DFT results

When VTaRh6 (P4/mmm) is calculated with PBEsol, the resistivity ρ at 300 K is 10 uOhm cm.
We ran r2SCAN on V4InC2Sb (P-6m2) and found that its resistivity ρ at 300 K is 52 uOhm cm.
We ran PBEsol on TiIrGe (F-43m) (remark: doubtful) and found that its resistivity ρ at 300 K is 102 uOhm cm.
We ran r2SCAN on Ti2Mo3WC3 (P3m1) and found that its resistivity ρ at 300 K is 24 uOhm cm.
When Au3Cu (Fm-3m) is measured, the resistivity is 2.3 μΩ cm (298 K, disordered, phonon part only). We ran r2SCAN on Au3Cu (Cmmm) and found that its resistivity ρ at 300 K is 4 uOhm cm.
When Y2NO (R-3m) (lattice fixed to that of Sc2NO) is calculated with r2SCAN, the resistivity ρ at 300 K is 7 uOhm cm.
We ran PBEsol on PdCu5 (P-62m) and found that its resistivity ρ at 300 K is 3 uOhm cm.
We ran r2SCAN on Ca2CuN2 (I4/mmm) and found that its resistivity ρ at 300 K is 27 uOhm cm.
When LuTiGe (P4/nmm) is calculated with PBEsol, the resistivity ρ at 300 K is 47 uOhm cm.
When YCuZn (C2/m) is calculated with PBEsol, the resistivity ρ at 300 K is 33 uOhm cm.
We ran r2SCAN on BaCaZn (P4/mmm) and found that its resistivity ρ at 300 K is 32 uOhm cm.
We ran r2SCAN on Nb6RhNi (Pm-3) and found that its resistivity ρ at 300 K is 77 uOhm cm.
When ordered Zr0.25Ti0.75C (Pm-3m) is calculated with r2SCAN, the resistivity ρ at 300 K is 20 uOhm cm.
When CaAg2La (Fm-3m) (lattice fixed to that of CaMg2La) is calculated with r2SCAN, the resistivity ρ at 300 K is 50 uOhm cm.
We ran PBEsol on ordered Ta0.5Nb0.5Co3 (Fm-3m) and found that its resistivity ρ at 300 K is 11 uOhm cm.
We ran PBEsol on CaYAu2Ga4 (Amm2) and found that its resistivity ρ at 300 K is 23 uOhm cm.
When HfTa3C4 (Cmmm) is calculated with PBEsol, the resistivity ρ at 300 K is 17 uOhm cm.
When Ta2NbGeSi5 (C2) is calculated with r2SCAN, the resistivity ρ at 300 K is 34 uOhm cm.
We ran r2SCAN on NiCuIn4 (P4/mmm) and found that its resistivity ρ at 300 K is 5 uOhm cm.
We ran PBEsol on RuRhP (F-43m) and found that its resistivity ρ at 300 K is 11 uOhm cm.
We ran r2SCAN on BaLaCu2Zn2 (P-3m1) and found that its resistivity ρ at 300 K is 32 uOhm cm.
When Zr2PdPtCu2In2 (P-4m2) is calculated with r2SCAN, the resistivity ρ at 300 K is 46 uOhm cm.
When Ca2La2Rh (P4/mmm) is calculated with PBEsol, the resistivity ρ at 300 K is 64 uOhm cm.
We ran PBEsol on WMoIrPt (Pmmm) and found that its resistivity ρ at 300 K is 13 uOhm cm.